Simulation summary

formula & space group & case & theory & work function [eV] \\
\hline
YSn2 & Cmcm & (041) surface & r²SCAN & 4.27 \\
orthorhombic HfNb$_{5}$ & Cmmm, no. 65 & (100)-oriented surface & r²SCAN & 4.56 \\
orthorhombic CaNbO$_{3}$ & Pnma, no. 62 & (121)-oriented surface & r²SCAN & 2.97 \\
tetragonal Ba$_{2}$BiO$_{4}$ & I4/mmm, no. 139 & (112)-oriented surface & r²SCAN & 2.41 \\